DFT results

## freestanding ZrO2 membrane with (112) faces and 8 cation layers, derived from the tetragonal P42/nmc polymorph, reference cell for hkl: 3.6 × 3.6 × 5.2 Å, adsorbate loading per face: 5 H2O per 37 Å²
r2SCAN on r2SCAN+rVV10 geometries results
remark: not checked against measurements; it may have no barrier to the lower form; only metastable
E_rel w.r.t. monoclinic P21/c bulk and H2O(g) at 0 K: -145.7 meV per cation

## Ta(CH3O)(ads) + H(ads) → Ta(ads) + CH3OH(ads) on Al-terminated Al3Ta(110)
RPBE//rev-vdW-DF2 results
remark: only an estimate, as no saddle converged
activation energy E_a (reference: reactants adsorbed separately): 2.05 eV

## Ti_Sc substitutional defect in the Σ11(113)[1-10] STGB of AuCu3-type Al3Sc, substitutional at a Sc site 2.6 Å from the GB plane, one solute per 1.11 nm²
r²SCAN results
remark: not checked against measurements
segregation energy E_seg (zero: solute substituting in bulk Al3Sc, negative: bound): -0.11 eV

## gas-phase reaction MgFCl → MgCl + F
PBE0-D3(BJ) results
remark: not checked against measurements
bond dissociation enthalpy, ΔH_298: 553.6 kJ/mol
ΔS of reaction at T = 298 K and p = 1 bar: 127 J/(mol K)

## 3C-SiC (F-43m) with P on 0.926% of the Si sites (4.5×10²⁰ cm⁻³), periodic array of neutral dopants, at the undoped r2SCAN lattice
r²SCAN results
remark: not checked against measurements
Δ(E_F − E_CBM) on switching on spin-orbit coupling for the pristine host in the rigid-band approximation (RBA) at the same n-type carrier density: -0.001 eV

## [MoO3(C2H4NO2)(C2H5NO2)]⁻(aq), distorted octahedral, singlet, ligand bound by 1 amine N and 2 carboxyl O, protonated at amine N; ligand, in any protonation state: glycinate
B3LYP-D4/C-PCM with no outer waters results
highest normal-mode frequency (harmonic): 3561 cm-1

## vapor-phase ligand metathesis of MoO2Br2 with Al(CH3)3 giving MoO2(CH3)Br and Al(CH3)2Br
r2SCAN-D4//ωB97X-D3(BJ) results
remark: not checked against measurements
enthalpy of reaction at 298 K: -41.4 kJ/mol

## gaseous HfCpCl, name: chloro(cyclopentadienyl)hafnium
CCSD(T)//ωB97X-D3(BJ) results
remark: not checked against measurements; a ground state's spin is unsure
vertical ionization potential: 6.73 eV
AIE: 6.56 eV
vertical electron affinity EA_v: 0.75 eV
adiabatic electron affinity EA_ad: 0.80 eV

## amorphous In-Ga-Zn oxide (In:Ga:Zn = 2:1:1), Zn atom (bonded to 5 O; 3.70 Å from the defect) at an O vacancy (charge 0; the missing O was bonded to 2 Ga and 1 Zn; nearest metals Zn at 1.5 Å, Ga at 1.6 Å, Ga at 2.3 Å, Ga at 2.5 Å and Ga at 3.4 Å)
r²SCAN results
remark: not checked against measurements; a learned potential made the glass; with the core hole its sign may differ
Zn 1s BE shift (initial state only) vs. mean Zn BE of the defect-free film: 0.16 eV
initial-state contribution to the Zn 1s binding energy shift, referenced to the same atom with no defect present: 0.01 eV

## the gas-phase dissociative ionization e⁻ + CBr3I → CBr3 + I⁺ + 2 e⁻
PBE0-D3(BJ)//ωB97X-D3(BJ) results
reaction threshold energy from thermochemistry at 0 K: 11.92 eV

## Si(100)-(2×1) slab with one OH at the same end of every dimer in a row and one H at the opposite end, C atom (in a molecule with no bond to the surface; bonded to 3 H and O) of intact adsorbed MeOH, surface concentration Γ = 0.85 nm⁻²
r2SCAN on r2SCAN+rVV10 geometries results
C Bader charge (ground state): 0.48 e
Bader charge of C with the core hole (hole charge included): -0.59 e
gain in QTAIM electron population of the adsorbate due to the core hole (exaggerates the charge transfer): 0.09

## gas-phase reaction AsH3 + NH3 → AsH2(NH2) + H2
CCSD(T)//PBE0-D3(BJ) results
remark: not checked against measurements
reaction enthalpy at 298 K: 56.3 kJ/mol

## gaseous GaS⁻, singlet, anion of: gallium monosulfide
ωB97X-D3(BJ) results
zero-point energy: 0.030 eV
harmonic vibrational frequency: 480 cm-1

## a-InGaZnO (In:Ga:Zn = 1:3:6), Zn atom (bonded to 4 O; 3.20 Å from the defect) at interstitial H (charge -1; as H on metal; nearest metals Ga at 1.6 Å, Zn at 2.1 Å, In at 2.7 Å, Zn at 3.2 Å and Ga at 3.3 Å)
r²SCAN results
remark: not checked against measurements; a learned potential made the glass; usually not the lowest form at this charge; includes a lasting rearrangement of the glass; without the cell's charged background, about 0.2 eV higher per unit of positive charge; with the core hole its sign may differ
Zn 1s BE shift (initial state only) vs. mean Zn BE of the defect-free film: -0.24 eV
initial-state contribution to the Zn 1s binding energy shift, referenced to the same atom with no defect present: -0.07 eV

## EI fragmentation Se(SiH3)Cl + e⁻ → [SiH3]⁺ + SeCl + 2e⁻ (gas phase)
CCSD(T)//ωB97X-D3(BJ) results
remark: not checked against measurements
reaction threshold energy from thermochemistry at 0 K: 11.08 eV

## gas-phase dissociation Y(OMe)2⁻ → Y(OMe) + OCH3⁻
ωB97M-V//ωB97X-D3(BJ) results
remark: not checked against measurements
ΔE_diss(0 K): 3.60 eV

## unsupported (10-10) nanosheet of 6 cation layers taken from the wurtzite polymorph of AlN (P6_3mc), 2×1 supercell, 2 NH3 adsorbed on each surface per 31 Å² cell
PBEsol on r2SCAN+rVV10 geometries results
remark: not checked against measurements
γ_surf (mean of both faces, relative to the crystal and free NH3 at 0 K): 0.01 J m-2
excess energy over bulk wurtzite (space group P63mc) and isolated NH3 at 0 K: 1.2 meV per cation
total-energy change on adsorption per NH3 added to the pristine slab (negative if stabilizing): -2.258 eV

## untwisted (0°) bilayer of PtS2 atop GaS with the bottom-to-top stacking sequence AbbA CaB, site order bottom to top, uppercase = anion, coherently strained layers
LDA results
remark: not checked against measurements
VB edge position relative to E_vac on the upper side: -6.087 eV
CB edge position vs. top vacuum level: -4.735 eV

## H3PO4-assisted hydrolysis of the Si–N bond in the silicon nitride cluster model Si(NH2)2(OH)-N(SiH3)2 in aqueous solution, associative pathway, 3 additional explicit waters, etchant concentration 1 mol/L
ωB97M-V/C-PCM//B3LYP-D4 results
remark: this method missed its lab check
ΔG of the reactant complex vs. separated reactants (25 °C): 12.1 kJ/mol
Gibbs free energy change at 25 °C from the separated reactants to transition state 1 (Si-O bond-forming step): 10.7 kJ/mol
relative free energy ΔG of the adduct IM1 at 25 °C (separated reactants taken as zero): -21.3 kJ/mol
relative free energy of the second transition structure (H transfer) at 25 °C, with the sum of the isolated reactants set to zero: 7.4 kJ/mol
relative Gibbs energy of the adduct INT2 (25 °C, separated reactants as zero): -38.1 kJ/mol
free-energy change at 25 °C on going from the isolated reactants to the third transition state (formation of the Si-O bond): -18.6 kJ/mol

## the reaction MoOCl4* → MoCl4* + O* on Mo(110) precovered with 5.3 H per nm², 1.12 nm² cell
rev-vdW-DF2 results
remark: this method missed its lab check on clean surfaces' barriers; an adsorbed state may be short-lived; it may split as it lands; the saddle has no imaginary mode on a rigid slab; the top lies below the separated reactants or products
intrinsic activation energy of the surface step, from the adsorbed reactant: -0.01 eV

## Rh(CH3C(O)CHC(CH2)O)(acac) adsorbed on Rh(111), acac: acetylacetonate
rev-vdW-DF2 results
shortest bond from adsorbate Rh to surface Rh: 2.68 angstrom
nearest surface Rh distance from adsorbate C: 2.12 angstrom
nearest surface Rh distance from adsorbate O: 2.17 angstrom
r_max(C–C), adsorbate-internal bonds: 1.52 angstrom
largest Rh-O bond length inside the adsorbate: 2.07 angstrom
largest C-O bond length inside the adsorbate: 1.39 angstrom

## wurtzite AlN with Dy on 4.17% of the cation sites, stress-free, one quasi-random Al46Dy2N48 cell, uniform polarization reversal through the layered hexagonal structure
r2SCAN+rVV10 results
remark: this method missed its lab check; real films switch at far lower fields
forward intrinsic coercive field (maximum-slope estimate from the switching path): 30.8 MV/cm
intrinsic coercive field for backward switching, from the steepest slope of the energy path: 30.7 MV/cm

## zinc-blende InP in F-43m, P on In's site, charge +2, atom: P with 4 P at 2.25 Å, part of the defect
PBEsol ΔSCF on r2SCAN geometries results
remark: such values missed their lab check, which had only other elements; one k-point can split like atoms by about 0.3 eV; less sure, as charge may have moved towards the hole
E_B(P 2p) − E_B(P 2p, perfect crystal): 3.38 eV

## monolayer NbOCl2 in the NbOI2 structure, relaxed from an initially polar configuration at a biaxial strain of +4%
r2SCAN+rVV10 results
remark: not checked against measurements
valence band maximum relative to the vacuum above (at X): -6.102 eV
conduction band edge at Y with respect to the vacuum level above the slab: -4.808 eV